r2SCAN+rVV10 run on silicon-rich amorphous SiN:H containing 13 at.% hydrogen (modeled as Si52N56H16), reaction Si-N + HBr → Si-Br + H-N of one molecule with one Si-N bond, at one 1.74 Å bond picked for a low transition state and for a low product, with the attacked Si bonded to 2 N and 2 Si, and the leaving N to 1 H and 2 Si at angles of 113° and 138° to the bond (remark: the glass is a bond-switching model; the attacked bond doesn't fully break) finished: calculated electronic gap of the cell at k = 0 in the transition state (TS) = 2.68 eV, calculated E_g (supercell, Γ, product state) = 2.42 eV
PBE0-D3(BJ) on r2SCAN+rVV10 geometries run on Ga2O3 in non-crystalline form, reaction Ga-O + H2S → Ga-SH + H-O of one molecule with one Ga-O bond, one representative bond, d(Ga–O) = 1.88 Å, forming ∠Ga–O–Ga = 123° and 136°, attacked Ga bound to 4 O, leaving O to 3 Ga (remark: a learned potential made the glass) finished: calculated gamma-point energy gap of the simulation cell before exposure to the molecule = 4.52 eV
PBE0-D3(BJ) on r2SCAN+rVV10 geometries run on LaAlO3 in non-crystalline form, reaction Al-O + HCl → Al-Cl + H-O of one molecule with one Al-O bond, at one 1.74 Å bond picked for a low transition state and for a low product, with the attacked Al bonded to 4 O, and the leaving O to 2 Al and 1 La at angles of 121° and 143° to the bond (remark: a learned potential made the glass) finished: calculated gamma-point energy gap of the simulation cell before exposure to the molecule = 6.04 eV
r2SCAN+rVV10 run on CaMgSi2O6 in non-crystalline form, reaction Mg-O + HF → Mg-F + H-O of one molecule with one Mg-O bond, for one 1.97 Å Mg–O linkage taken as typical, its attacked Mg having 4 bonds to O and its outgoing O having 1 to Si and 2 to Mg, at 112° and 125° to the linkage (remark: a learned potential made the glass) finished: calculated gamma-point energy gap of the simulation cell before exposure to the molecule = 4.42 eV
PBE0-D3(BJ) on r2SCAN+rVV10 geometries run on La2Hf2O7 in non-crystalline form, reaction La-O + HF → La-F + H-O of one molecule with one La-O bond, for one 2.4 Å La–O linkage taken as typical, its attacked La having 7 bonds to O and its outgoing O having 1 to Hf and 2 to La, at 100° and 106° to the linkage (remark: a learned potential made the glass) finished: calculated gamma-point energy gap of the simulation cell before exposure to the molecule = 5.87 eV
PBE0-D3(BJ) on r2SCAN+rVV10 geometries run on amorphous GeO2, reaction Ge-O + HBr → Ge-Br + H-O of one molecule with one Ge-O bond, at one 1.75 Å bond picked for a low transition state, with the attacked Ge bonded to 4 O, and the leaving O to 2 Ge at an angle of 127° to the bond (remark: a learned potential made the glass; the highest of 2 saddles) finished: calculated electronic gap of the cell at k = 0 in the transition state (TS) = 3.88 eV
r2SCAN+rVV10 run on ZnSnO3 in non-crystalline form, reaction Sn-O + H2 → Sn-H + H-O of one molecule with one Sn-O bond, attack at Sn with 6 O nearest neighbors, breaking a typical 2.09 Å bond to O, which has 2 Sn and 1 Zn neighbors and bond angles of 98° and 108° with that bond (remark: a learned potential made the glass) finished: calculated gamma-point energy gap of the simulation cell before exposure to the molecule = 1.24 eV, calculated HOMO–LUMO gap of the reactant-complex cell at Γ = 1.26 eV
PBE0-D3(BJ) on r2SCAN+rVV10 geometries run on GeSe in non-crystalline form, reaction Ge-Ge + H2O → Ge-OH + H-Ge of one molecule with one Ge-Ge bond, one 2.59 Å Ge–Ge bond selected for low transition-state and low product energies, attacked Ge with 2 Se and 1 Ge neighbours, leaving Ge with 3 Se and 1 Ge neighbours at 107°, 116° and 122° to the bond (remark: a learned potential made the glass; the highest of 2 saddles) finished: calculated electronic gap of the cell at k = 0 in the transition state (TS) = 1.94 eV